Calculated properties

According to PBEsol, a neutral N vacancy (V<sub>N</sub>) (site 6 of 6) in trigonal Al<sub>2</sub>In<sub>3</sub>N<sub>6</sub>Sc in P3m1, #156 (36-atom simulation cell) has a net spin magnetic moment per cell of 0.923 Bohr magnetons and a maximum local spin moment of 0.077 Bohr magnetons. At the HSE06 level, Sn at the In position (Sn<sub>In</sub>) in cubic ordered Al<sub>0.75</sub>In<sub>0.25</sub>N in P-43m, #215 (1/4 substitution) (remark: doubtful) shows a net spin magnetic moment per cell of 0.000 Bohr magnetons and a maximum local spin moment of 0.000 Bohr magnetons. At the r2SCAN level, F at the O position (F<sub>O</sub>) (4-fold site) in M'-type O<sub>4</sub>TaY (1/16 substitution) shows a net spin magnetic moment per cell of 1 Bohr magnetons and a maximum local spin moment of 0.284 Bohr magnetons. At the r2SCAN+D3(BJ) level, Li at the Cd position (Li<sub>Cd</sub>) (site 4 of 6) in trigonal Cd<sub>6</sub>S<sub>5</sub>Te in P3m1, #156 (with 16.7% lithium) (remark: doubtful: the moment doesn't fit the electron count, so bands are partly filled on this k-mesh) shows a net spin magnetic moment per cell of 0.576 Bohr magnetons and a maximum local spin moment of 0.311 Bohr magnetons. At the PBE level, a neutral Zn vacancy (V<sub>Zn</sub>) (site 2 of 3) in trigonal ordered Hg<sub>0.5</sub>Zn<sub>0.5</sub>S in P3m1, #156 (36-atom simulation cell) (remark: doubtful: the moment doesn't fit the electron count, so bands are partly filled on this k-mesh) shows a net spin magnetic moment per cell of 1.557 Bohr magnetons and a maximum local spin moment of 0.178 Bohr magnetons. At the LDA level, a neutral Zn vacancy (V<sub>Zn</sub>) (site 1 of 3) in trigonal ordered Cd<sub>0.25</sub>Zn<sub>0.75</sub>O in P3m1, #156 (32-atom simulation cell) (remark: doubtful: the moment doesn't fit the electron count, so bands are partly filled on this k-mesh) shows a net spin magnetic moment per cell of 1.673 Bohr magnetons and a maximum local spin moment of 0.262 Bohr magnetons. At the r2SCAN level, a neutral Li vacancy (V<sub>Li</sub>) in rock-salt HLi (54-atom simulation cell) (remark: doubtful) shows a net spin magnetic moment per cell of 0.111 Bohr magnetons and a maximum local spin moment of 0.019 Bohr magnetons. At the LDA level, a neutral Zr vacancy (V<sub>Zr</sub>) in cubic Ba<sub>2</sub>O<sub>6</sub>SnZr in Fm-3m, #225 (40-atom simulation cell) (remark: doubtful: the moment doesn't fit the electron count, so bands are partly filled on this k-mesh) shows a net spin magnetic moment per cell of 3.333 Bohr magnetons and a maximum local spin moment of 0.347 Bohr magnetons. According to PBEsol, Co at the Au position (Co<sub>Au</sub>) in rhombohedral Au<sub>3</sub>Rb<sub>3</sub>Sb<sub>2</sub> in R-3m, #166 (1/12 substitution) has a net spin magnetic moment per cell of 1.999 Bohr magnetons and a maximum local spin moment of 1.676 Bohr magnetons. According to r2SCAN, a neutral Mn vacancy (V<sub>Mn</sub>) in rhombohedral CdLi<sub>2</sub>Mn<sub>3</sub>O<sub>8</sub> in R-3m, #166 (28-atom simulation cell) (remark: doubtful: the moment doesn't fit the electron count, so bands are partly filled on this k-mesh) has a net spin magnetic moment per cell of 14.62 Bohr magnetons and a maximum local spin moment of 2.586 Bohr magnetons. At the PW91 level, In substituting for Mn in MnCl2 in Ccce (1 in 8) shows a net spin magnetic moment per cell of 4 Bohr magnetons and a maximum local spin moment of 4.404 Bohr magnetons. At the PBE+D3(BJ) level, neutral antisite Se on the Ga sublattice (Se<sub>Ga</sub>) in hexagonal ordered In<sub>0.5</sub>Ga<sub>0.5</sub>Se in P-6m2, #187 (32-atom simulation cell) shows a net spin magnetic moment per cell of 1 Bohr magnetons and a maximum local spin moment of 0.228 Bohr magnetons. At the WC level, P at the S position (P<sub>S</sub>) in trigonal ordered GaTe<sub>0.75</sub>S<sub>0.25</sub> in P3m1, #156 (1/4 substitution) (remark: doubtful: the moment doesn't fit the electron count, so bands are partly filled on this k-mesh) shows a net spin magnetic moment per cell of 0.535 Bohr magnetons and a maximum local spin moment of 0.043 Bohr magnetons. At the r2SCAN level, a neutral native Al interstitial (Al<sub>i</sub>) in hexagonal Al<sub>3</sub>C<sub>3</sub>Sc in P6<sub>3</sub>/mmc, #194 (42-atom simulation cell) (remark: doubtful: the moment doesn't fit the electron count, so bands are partly filled on this k-mesh) shows a net spin magnetic moment per cell of 0.502 Bohr magnetons and a maximum local spin moment of 0.086 Bohr magnetons. At the r2SCAN level, Ge at the B position (Ge<sub>B</sub>) (site 1 of 4) in monoclinic ordered Al<sub>0.5</sub>Ga<sub>0.5</sub>B<sub>2</sub>N<sub>3</sub> in Pm, #6 (1/8 substitution) shows a net spin magnetic moment per cell of 0.998 Bohr magnetons and a maximum local spin moment of 0.108 Bohr magnetons. At the revPBE level, Zn at the Co position (Zn<sub>Co</sub>) in B20 CoSi in P2<sub>1</sub>3, #198 (1/16 substitution) (remark: doubtful) shows a net spin magnetic moment per cell of 0.492 Bohr magnetons and a maximum local spin moment of 0.045 Bohr magnetons. At the PBE level, vanadium at the Zr position (next to 6 O) in orthorhombic O<sub>3</sub>SeZr<sub>2</sub> in Pmm2, #25 (1/8 substitution) shows a net spin magnetic moment per cell of 1 Bohr magnetons. According to r2SCAN, N at the O position (N<sub>O</sub>) (site 5 of 5) in monoclinic NbO<sub>5</sub>V in Cc, #9 (with 10% nitrogen) has a net spin magnetic moment per cell of 1 Bohr magnetons and a maximum local spin moment of 0.554 Bohr magnetons. At the revPBE level, a neutral Si vacancy in β-Si3N4 in P63/m (28-atom cell) shows a net spin magnetic moment per cell of 3.997 Bohr magnetons and a maximum local spin moment of 0.629 Bohr magnetons. According to PW91, Te at the I position (Te<sub>I</sub>) in tetragonal HINaRb in P4mm, #99 (with 25% tellurium) has a net spin magnetic moment per cell of 1 Bohr magnetons and a maximum local spin moment of 0.318 Bohr magnetons. According to PBE, F substituting for O (3-fold site) in ZrO2 in Pca21 (12.5% F) (remark: doubtful: the run may have ended in a false, metastable or unconverged electronic or spin state) has a net spin magnetic moment per cell of 0.000 Bohr magnetons and a maximum local spin moment of 0.000 Bohr magnetons. According to PBEsol, N substituting for O (site 3 of 4) in LiScBi2O7 in C2 (7.14% N) has a net spin magnetic moment per cell of 1 Bohr magnetons and a maximum local spin moment of 1.054 Bohr magnetons. At the PBE level, P at the O position (P<sub>O</sub>) (3-fold site) in monoclinic HfO<sub>2</sub> (1/16 substitution) shows a net spin magnetic moment per cell of 1 Bohr magnetons and a maximum local spin moment of 0.367 Bohr magnetons. According to revPBE, a neutral As vacancy in In3PAs2 in I-4m2 (under -1.5% of biaxial strain in the (001) plane, 30-atom cell) (remark: doubtful: the moment doesn't fit the electron count, so bands are partly filled on this k-mesh) has a net spin magnetic moment per cell of 0.636 Bohr magnetons and a maximum local spin moment of 0.071 Bohr magnetons. At the r2SCAN level, P at the O position (P<sub>O</sub>) in hexagonal CdClHO in P6<sub>3</sub>mc, #186 (1/8 substitution) shows a net spin magnetic moment per cell of 1 Bohr magnetons. At the WC level, a neutral Nb vacancy (V<sub>Nb</sub>) in 2H-LiNbS<sub>2</sub> (32-atom simulation cell) (remark: doubtful) shows a net spin magnetic moment per cell of 0.003 Bohr magnetons and a maximum local spin moment of 0.001 Bohr magnetons. According to r2SCAN, Bi substituting for S (next to 4 Zn) in HgZn3S4 in P-4m2 (under +1.2% of biaxial strain in the (001) plane (on the ordered crystal's own axes), 1 in 16) (remark: doubtful) has a net spin magnetic moment per cell of 0.332 Bohr magnetons and a maximum local spin moment of 0.061 Bohr magnetons. According to PBE+D3(BJ), Cu at the Mg position (Cu<sub>Mg</sub>) in rhombohedral Al<sub>2</sub>MgS<sub>2</sub>Se<sub>2</sub> in R-3m, #166 (at a (0001) biaxial strain of -2.4% (ordered structure's axes), site fraction 1/4) (remark: doubtful: the moment doesn't fit the electron count, so bands are partly filled on this k-mesh) has a net spin magnetic moment per cell of 0.779 Bohr magnetons and a maximum local spin moment of 0.290 Bohr magnetons. According to PBEsol, Nb substituting for Zr (site 1 of 2) in HfZr3O8 in I-42m (1 in 12) has a net spin magnetic moment per cell of 1 Bohr magnetons. At the PBE level, a neutral C vacancy in Sc2CS in R3m (28-atom cell) shows a net spin magnetic moment per cell of 2 Bohr magnetons and a maximum local spin moment of 0.651 Bohr magnetons. According to LDA, Ge at the Al position (Ge<sub>Al</sub>) (site 2 of 3) in rhombohedral ordered Ga<sub>0.5</sub>Al<sub>1.5</sub>O<sub>3</sub> in R3, #146 (1/12 substitution) has a net spin magnetic moment per cell of 0.926 Bohr magnetons and a maximum local spin moment of 0.242 Bohr magnetons. At the r2SCAN level, In at the Ti position (In<sub>Ti</sub>) in rhombohedral Mn<sub>2</sub>O<sub>6</sub>SnTi in R3, #146 (1/4 substitution) shows a net spin magnetic moment per cell of 1 Bohr magnetons and a maximum local spin moment of 4.157 Bohr magnetons.